Simulation summary

When B₁₈H₁₆S₂ (space group P2₁/c) is calculated with r2SCAN, the E_form is -0.10 eV atom⁻¹.

We ran r2SCAN on Ho₂O₂Se (space group I4/mmm) and found that its E_form is -3.42 eV atom⁻¹.

We ran r2SCAN on Zr2TcIn (space group P4/mmm) and found that its E_form is -0.46 eV atom⁻¹.

We ran LDA on pilsenite (Bi₄Te₃) and found that its E_form is -0.16 eV atom⁻¹.

We ran r2SCAN on Sc₃Cu₄Ge₄ (space group Immm) and found that its E_form is -0.62 eV atom⁻¹.

When FeAlSi (space group I4mm) is calculated with r2SCAN, the E_form is -0.23 eV atom⁻¹.

When PdAsS (space group P2₁3) is calculated with r2SCAN, the E_form is -0.41 eV atom⁻¹.

When Ta₄Fe₃ (space group P6/mmm) is calculated with r2SCAN, the E_form is -0.07 eV atom⁻¹.

We ran r2SCAN on Ti₁₀OsSb₅ (space group I422) and found that its E_form is -0.56 eV atom⁻¹.

When Sc2CdN (space group Cmcm) is calculated with r2SCAN, the E_form is -1.21 eV atom⁻¹.

When Ta3SiC (space group Cmcm) is calculated with r2SCAN, the E_form is -0.68 eV atom⁻¹.

When Fe3Cd2 (space group R-3m) is calculated with r2SCAN, the E_form is 0.25 eV atom⁻¹.

We ran PBEsol on NbCrGe (space group P6̄2m) and found that its E_form is -0.33 eV atom⁻¹.

When MnCoAl₅ (space group Cmcm) is calculated with r2SCAN, the E_form is -0.31 eV atom⁻¹.

When SnSiTe₃ (space group P3̄1m) is calculated with r²SCAN+rVV10, the E_form is -0.19 eV atom⁻¹.

We ran r²SCAN+U on PtCrO₄ (space group I4₁md) and found that its E_form is -1.41 eV atom⁻¹.

We ran r2SCAN on orthorhombic Li₃AlF₆ and found that its E_form is -3.47 eV atom⁻¹. Experiment gives it a formation enthalpy of -3.5069 eV/atom (298 K).

When CuMn₂O₅ (space group C2/c) is calculated with r²SCAN+U, the E_form is -1.50 eV atom⁻¹.

We ran r2SCAN on TiMnFe₄ (space group P3̄m1) and found that its E_form is -0.03 eV atom⁻¹.

When RbInTe (space group Cmcm) is calculated with r2SCAN, the E_form is -0.84 eV atom⁻¹.

When chalcopyrite LiGaTe2 (space group I-42d) is calculated with r²SCAN+rVV10, the E_form is -0.72 eV atom⁻¹.

We ran r²SCAN+U on Ni₂TiO₄ (space group Fd3̄m) and found that its E_form is -2.12 eV atom⁻¹.

We ran r2SCAN on VFe₃Si₂ (space group C2/m) and found that its E_form is -0.33 eV atom⁻¹.

When HfZr2Rh3 (space group P-3m1) is calculated with PBEsol, the E_form is -0.77 eV atom⁻¹.